Simulation summary

G0W0@ωB97X-D3(BJ)//ωB97X-D3(BJ) predicts that gaseous AlCl2(NEt2) (name: dichloro(diethylamido)aluminium) (remark: not checked against measurements) has a binding energy of occupied level 8 (counted from the highest, with levels of like energy grouped) of 13.2 eV, a binding energy of occupied level 9 (counted from the highest, with levels of like energy grouped) of 13.5 eV, a binding energy of occupied level 10 (counted from the highest, with levels of like energy grouped) of 13.7 eV, a binding energy of occupied level 11 (counted from the highest, with levels of like energy grouped) of 14.3 eV, a binding energy of occupied level 12 (counted from the highest, with levels of like energy grouped) of 14.4 eV and a binding energy of occupied level 13 (counted from the highest, with levels of like energy grouped) of 15.0 eV.